{"compound": "cubic strontium nickel tungstate", "space_group": "Fm-3m", "method": "rSCAN", "net magnetic moment μ [μ_B/atom]": 0.2}
{"compound": "Mn2SeTe", "space_group": "R-3m", "system": "on the lattice of Mn2STe", "method": "DFT (PBEsol)", "net magnetic moment μ [μ_B/atom]": 0.0}